Computed values

According to TM, LaAu2ZnAl2 (P-3m1) has a N(E) within ~0.2 eV of E_F of 0.504 states/eV per atom. According to HSE06, CsCl-type CoHf (lattice fixed to that of CoIn) has a N(E) within ~0.2 eV of E_F of 0.251 states/eV per atom, a spin polarization near the Fermi level of 76.33 % and a highest spin magnetic moment among all atomic sites of 1.745 μ_B. According to GAM, MgCuZnCdSe4 (I-4) (under 6 GPa pressure) has a N(E) within ~0.2 eV of E_F of 0.696 states/eV per atom. According to HISS, Sc2ZrIn (Pmm2) has a N(E) within ~0.2 eV of E_F of 0.421 states/eV per atom and an average electron speed at the Fermi level of 3.547 10⁵ m/s. According to PBEsol, Tl4As3Bi (P-43m) has a N(E) within ~0.2 eV of E_F of 0.147 states/eV per atom, a G_VRH of 13.38 GPa, a VRH Young's modulus of 36.19 GPa, an elastic constant C11 of 53.40 GPa, an elastic constant C12 of 34.59 GPa and an elastic constant C44 of 16.95 GPa. At the PBEsol level, Mg4IrCu (I422) (under 10 GPa pressure) shows a N(E) within ~0.2 eV of E_F of 0.209 states/eV per atom. At the HSE06 level, AuNi5Sn2 (I4/mmm) (remark: doubtful: the average over energy may be far from the value at the Fermi level itself, and can even change the other way) shows a N(E) within ~0.2 eV of E_F of 0.344 states/eV per atom. At the PBEsol level, Zr3NbZn2 (P4/mmm) shows a N(E) within ~0.2 eV of E_F of 0.882 states/eV per atom, a G_VRH of 41.65 GPa, a VRH Young's modulus of 111.7 GPa, an elastic constant C11 of 152.7 GPa, an elastic constant C12 of 116.3 GPa and an elastic constant C13 of 96.76 GPa. According to HSE06, α-Ti (under biaxial strain of +2.4% in the (10-10) plane) has a N(E) within ~0.2 eV of E_F of 0.615 states/eV per atom, an average electron speed at the Fermi level of 3.920 10⁵ m/s, a strain energy per atom of 14.62 meV atom⁻¹ and a direction-averaged in-plane stress σ_ip (positive for tension) of 5.699 GPa. At the r2SCAN level, PtPd2Li (P4/mmm) shows a N(E) within ~0.2 eV of E_F of 0.773 states/eV per atom, an average electron speed at the Fermi level of 3.867 10⁵ m/s, a direction-averaged ω_p of 5.818 eV, a free-carrier plasma energy in the ab plane of 5.440 eV, a free-carrier plasma energy in the c direction of 6.509 eV and a direction-averaged ρλ of 8.145 10⁻¹⁶ Ω m². At the optB88-vdW level, ZrTi2TaN4 (R3m) shows a N(E) within ~0.2 eV of E_F of 0.410 states/eV per atom. At the rev-vdW-DF2 level, NbPt2 (Immm) shows a N(E) within ~0.2 eV of E_F of 0.555 states/eV per atom and an average electron speed at the Fermi level of 6.132 10⁵ m/s.